DFT results

Within r2SCAN+D3(BJ)-ATM, rhombohedral FrOsF6 (space group R-3m) (biaxially strained by -2% in the (10-10) plane) is found to have a volume of 18.7 Å³/atom.

monoclinic WNbRuCu (space group P2/m) was studied in PBEsol+DMFT, where its largest persistent d-electron local moment in the paramagnet equals 0.091 μ_B, its largest instantaneous d-electron local moment equals 1.718 μ_B and its quasiparticle mass enhancement equals 1.084.

Within optB88-vdW, cubic NbCo2Zn (space group Fm-3m) (biaxially strained by +2.4% in the (001) plane, cell otherwise fixed) is found to have a calculated E_gap of 0.00 eV.

Within MS1, Ge2SnTe2S2 (space group Cm) is found to have an average DOS within approximately ±0.4 eV of the Fermi level of 0.327 states/eV per atom and an E_mix (ref. Ge2SnTe4 and Ge2SnS4, both C2/m) of 33.59 meV/atom.

Within PET-MAD-S 1.6 (machine-learned potential), tetragonal K2TeI4 (space group I4/mmm) is found to have a volume of 44.5 Å³/atom.

Within LAK, InAl2BSb4 (space group R3m) is found to have a calculated E_gap of 0.00 eV.

Within PET-OMat-S (machine-learned potential), trigonal HfZr2NbN4 (space group P3m1) is found to have a volume of 11.7 Å³/atom.

cubic KNaBaSn (space group F-43m) was studied in r²SCAN, where its electron effective mass m* equals 0.35 mₑ.

trigonal NaLiZnTe2 (space group P3m1) was studied in optB86b-vdW, where its calculated lowest direct band-gap energy E_dir equals 0.833 eV.

orthorhombic Al5Ge (space group Cmmm) was studied in MS2, where its calculated E_gap equals 0.00 eV.

Within MS-PBEl, tetragonal Ba2SrInO (space group P4/mmm) is found to have a ΔH_f of -1.24 eV/atom.

Within PET-OMat-S+D3(BJ) (machine-learned potential), hexagonal HgZn2S3 (space group P63mc) is found to have an isotropic shear modulus μ (Hill approximation) of 25.91 GPa, a Young's modulus E in the Hill approximation of 68.99 GPa, a c11 of 98.47 GPa, a c12 of 51.17 GPa, a c13 of 46.76 GPa and a c33 of 130.1 GPa.

monoclinic ZnInGaZrN4 (space group Pm) was studied in PET-OMAD-S (machine-learned potential), where its ΔH_f equals -0.55 eV/atom.

tetragonal HfIn2Ga (space group I-4m2) was studied in PET-OMat-S (machine-learned potential), where its K_0 equals 75 GPa.

rhombohedral InGa4PSb4 (space group R3m) was studied in HSEsol, where its average DOS within approximately ±0.2 eV of the Fermi level equals 0.029 states/eV per atom.

Within r²SCAN, orthorhombic CsRb2MgI5 (space group Immm) is found to have a mass density of 3.780 g/cm³, a mean nearest-neighbour (NN) spacing of 3.217 Å, a cell parameter a of 5.727 Å, a b of 8.558 Å, a cell length c of 17.26 Å and an average distance from the I site to the atoms in its nearest-neighbour shell of 2.937 Å.